First-principles data

Q: What does HSE06 with spin-orbit coupling give for PbIF (P4/nmm)?
A: The excess of the least direct gap over the band gap by HSE06 with spin-orbit coupling is 0.00 eV and the narrowing of HSE06's band gap by spin-orbit coupling is 0.40 eV.

Task: estimate the r2SCAN result for CsTlF3 (No. 225).
Answer: density 5.97 g/cm³, energy above competing phases -15 meV/atom and cohesive energy 3.52 eV/atom

Task: estimate the r2SCAN result for KBaNbO4 (No. 2).
Answer: density 4.24 g/cm³ and cohesive energy 5.82 eV/atom

Q: What does r2SCAN give for LiGaH4 (Cmcm)?
A: The density is 1.99 g/cm³, the energy above competing phases is 15 meV/atom and the cohesive energy is 2.44 eV/atom.

Task: estimate the the learned potential PET-MAD, at its own relaxed structure and not DFT's result for CaCuTi2O6 (No. 119).
Answer: volume in a learned potential, at its own relaxed structure 12.02 Å³ per atom, formation energy in a learned potential, at its own relaxed structures -2.764 eV per atom and energy above rivals in a learned potential, at its own relaxed structures 120 meV per atom

Task: estimate the DD-RSH-CAM with spin-orbit coupling result for Ca2PbCl6 (No. 174).
Answer: calculated excess of the least direct gap over the band gap by DD-RSH-CAM 0.00 eV

Q: What does PBE give for LiTaCoGa (No. 216)?
A: The volume is 13.0 Å³/atom.

Experiment gives Na2O2 (P-62m) a density of 2.61 g/cm³.
Task: estimate the PBE result for Na2O2 (P63/mmc).
Answer: density 2.50 g/cm³, energy above competing phases 11 meV/atom and cohesive energy 3.15 eV/atom

Task: estimate the r2SCAN+rVV10 result for P2NBr7 (No. 12).
Answer: density 3.32 g/cm³, energy above competing phases 33 meV/atom and cohesive energy 2.57 eV/atom

Q: What does r2SCAN give for V4Ni7Sb4 (P-42m)?
A: The largest atomic moment is 1.99 μB, the magnetisation is 0.00 T, the size of the spin polarisation at Fermi level is 0.0 % and the lead of parallel spins over the best other order is -34 meV per magnetic atom.

Q: What does PBE force theorem, mean field give for Co4Se3S5 (No. 146) (transition: Curie)?
A: The mean-field Curie temperature by the force theorem is 360 K.

Task: estimate the r2SCAN+U result for NiCrO(PO4) (No. 15).
Answer: density 4.30 g/cm³ and energy above competing phases -21 meV/atom